Formula	Symmetry	Case	Functional	Remark	Result
HfO₂ (hafnium oxide)	-	recoiling Hf atom, baddeleyite structure, monoclinic, a < b < c, β = 99°, O coordination 7, 192 atoms at 0 K, recoil vector about 3° from [1̄00], angle to nearest bond 46°, passing the O atom 3.4 Å ahead at a distance of 0.9 Å, individual MD run with 46.9 eV given to the struck atom	RPBE on r2SCAN geometries	not checked against measurements	stored energy of the relaxed damage 11.78 eV
amorphous In-Ga-Zn oxide (In:Ga:Zn = 1:1:2)	-	O atom (bonded to 2 In and 2 Zn; 3.67 Å from the defect) at interstitial H (charge +1; as a hydroxyl; nearest metals Zn at 2.4 Å, Zn at 2.4 Å, Zn at 2.5 Å, In at 2.7 Å and Zn at 2.8 Å)	r2SCAN meta-GGA	not checked against measurements; a learned potential made the glass; includes a lasting rearrangement of the glass; without the cell's charged background, about 0.2 eV higher per unit of positive charge; with the core hole its sign may differ	ΔEB(O 1s, initial state) with respect to the pristine-film O average -0.22 eV; initial-state oxygen 1s core-electron binding energy minus that of the same atom without the defect -0.11 eV
intermediate minimum on the potential energy surface for the gas-phase ligand exchange WO₂Cl₂ + BBr₃ → WO₂BrCl + BBr₂Cl	-	singlet, with both the reactant and the product bonds	PBE0-D3(BJ)//ωB97X-D3(BJ)	not checked against measurements	enthalpy change from the free reactants at 298 K 19.3 kJ mol⁻¹
glassy GeSe₂	-	one Kr atom, at the migration bottleneck of one glass model, centred 2.32 Å from the nearest atom before gas insertion, tightest contact 3.37 Å from guest Kr to host Se	PBE0-D3(BJ) on r2SCAN+rVV10 geometries	not checked against measurements; a learned potential made the glass	permeation energy barrier ΔE_perm (top of the easiest pathway through the glass, with the free gas as zero) 0.72 eV; migration energy Em (deepest site to the peak of the lowest-barrier path across the glass) 1.02 eV
a regular Si-Si bond with added O near the interface of SiO2 on relaxed Si0.25Ge0.75(001)	-	0.7 Å into the Si0.25Ge0.75 from interface 2	HISS	one site in one model; shallow levels aren't counted	q (E_VBM ≤ EF ≤ E_CBM, Si₀.₂₅Ge₀.₇₅) 0.00 e
zincblende GaAs	-	Mnᵢ, defect charge +2, spin moment 5 μB, concentration 1·10²⁰ cm⁻³, neglecting scattering by free electrons and holes	HSE06 (partly with r2SCAN force constants) + T-matrix and Boltzmann transport	the same calculation in r2SCAN missed its lab check on dopants that give free carriers; the defect's scattering is probably a little low; leaves out scattering by the defect's spin or reorientation	mean defect scattering rate of 0.5 THz phonons 0.011 ns⁻¹; mean defect scattering rate of 1 THz phonons 0.26 ns⁻¹; mean defect scattering rate of 1.5 THz phonons 2.8 ns⁻¹; mean defect scattering rate of 2 THz phonons 29 ns⁻¹; mean defect scattering rate of 3 THz phonons 39 ns⁻¹; mean defect scattering rate of 4 THz phonons 140 ns⁻¹
layered hexagonal (held flat) AlN with Mg on 12.5% of the cation sites and Hf on 12.5% of the cation sites, with the dopants confined to every second basal plane	-	unstrained Al₃₆Mg₆Hf₆N₄₈ supercell	r2SCAN meta-GGA	not checked against measurements	unit-cell parameter a 3.389 angstrom; lattice constant c 4.257 angstrom
wurtzite CdSe (P63mc) with Cl on 2.78% of the Se sites (4.9×10²⁰ cm⁻³)	-	periodic array of neutral dopants, at the undoped r2SCAN+rVV10 lattice, no spin-orbit coupling	LAK on r2SCAN geometries	not checked against measurements	energy shift of the top of the valence band on doping, with the cores of the host atoms lined up -0.036 eV; unfolded spectral weight of the valence band maximum 94 %; Cl share of the VB edge 0.2 %; dopant-induced CB edge shift (host-core reference) -0.075 eV; band-unfolding weight of the CBM state 99 %; projection of the CBM state onto Cl 1.0 %
dissociation of adsorbed N₂H₄ into adsorbed NH₂NH and H on CO-precovered Ru(0001) (9.8 CO per nm²)	-	slab area 1.02 × 10⁻¹⁴ cm² per cell	harmonic transition-state theory on optB88-vdW//rev-vdW-DF2	the same calculation in rev-vdW-DF2 missed its lab check on clean surfaces' barriers; any barrier to entering the layer is left out	log10(sr) at 300 °C, with sr the reactive sticking coefficient without blocking by the layer 0.0
hexagonal La2O3	P-3m1	Fe on La's site, net spin 5 μB at charge 0 and 4 μB at charge -1	r2SCAN meta-GGA	the carrier changes its orbital on the way; one vibration describes it poorly; from an extrapolated curve; such barriers missed their lab check, and real ones can be far lower	classical electron capture barrier at charge 0 from the configuration coordinate diagram 0.03 eV
aqueous cleavage of the Si-O bond of SiF-O at a corner of the prism Si6O9, on the edge between its two triangles, whose other corners bear H (a cluster model of SiO2) by acid hydrolysis with H3O⁺	-	associative pathway, 3 additional explicit waters, etchant concentration 1 mol/L	LC-ωPBE-D3(BJ)/SMD//B3LYP-D4	this method missed its lab check; probably too high, as the hydronium must stay beside the bond	Gibbs free energy change from the separated reactants to the product complex at 25 °C 43.2 kJ mol⁻¹
gas-phase protolysis Ru(CH2CHCH2)2(cod) + HCl → Ru(CH2CHCH2)(cod)Cl + CH3CHCH2	-	cod: 1,5-cyclooctadiene	PBE0-D3(BJ)//ωB97X-D3(BJ)	the same calculation in ωB97M-V missed its lab check on transition metals' reaction enthalpies	enthalpy of reaction at 298 K -12.6 kJ mol⁻¹
CuCl + GeH₃ → Cu + GeH₃Cl (abstraction, gas phase)	-	-	ωB97X-D3(BJ)	-	new Ge–Cl bond length in the second product 2.15 angstrom; Mayer bond order of the new Ge-Cl bond in the second product 1.01; Hirshfeld charge on Ge in the second product 0.33 e
C interstitial near the nitrided SiO₂/4H-SiC interface on the polar (0001) and (000-1) faces	-	5.5 Å into the amorphous SiO2 from interface 1, the Si face, (0001), of 4H-SiC against nitrided SiO2, bonded to 1 O + 1 Si at charge +2, bonded to 1 O + 2 Si at charge -1	HSE06 hybrid DFT	one site in one model; the defect moves or rebonds away from this site	total spin magnetisation in charge state -1 1 μB; nearest-neighbour distance of the C atom (C–O), q = -1 1.345 angstrom; IAO-based partial atomic charge on C at total charge -1 -0.46 e; Hirshfeld spin population of the most spin-polarized atom, C, charge state -1 0.51 μB
amorphous SiO₂ surface model (OH coverage = 4.1 nm⁻²)	-	band of the O-H stretch of hydrogen-bonded OH bonded to Hf (one mode per cell) at the reacting site before the step O-H* + O-Hf(OH)3* → (O)2Hf(OH)2* + H2O (earlier: HfCl4 binds at O-H and loses Cl as HCl, then H2O replaces the grafted group's Cl with OH, releasing HCl (three times)), computational cell 1.5 nm² in area	rev-vdW-DF2	one small patch, and a learned potential made the glass	mean bond distance of the stretching bonds 0.974 angstrom
the reaction SiH3Cl* → SiH2Cl* + H* on Si-terminated C54-TiSi2(111) precovered with 3.7 N(CH3)2 per nm²	-	1.36 nm² cell	harmonic transition-state theory on rev-vdW-DF2	this method missed its lab check on clean surfaces' barriers; the layer rearranges into a higher form than its reference, and a lower one may exist; no saddle, as the path falls straight to the products	base-10 logarithm of the per-site reverse rate constant in s⁻¹ at 300 °C and unit coverages 9.8